* thermal ALD of Ru on Ru(10-15) from Ru(acac)3, then O2, then H2, doses: 10 Pa for 2 s then 100 Pa for 10 s then 100 Pa for 10 s, with 5 s purges, acac: acetylacetonate: a mean-field microkinetic model on RPBE//rev-vdW-DF2 (worse than guessing on published processes) (remark: this model missed its lab check; every site acts as a step edge in the model; the precursor already loosens a ligand as it lands; the model has no sink for the precursor's carbon, so any that stays limits growth; etching; that may be false, as this functional puts deposition too far uphill; etching may be this functional's error) net GPC (Ru, 300 °C) -190 atoms/nm²